Computed values

When an extra Co atom in organosilicate glass (SiCOH) with one methyl group to three Si (charge state +2, ground-state site in each structural model, averaged over models) is calculated with r2SCAN meta-GGA (remark: this method missed its lab check; the glass is a bond-switching model), the distance between Co and the closest atom is 2.07 angstrom.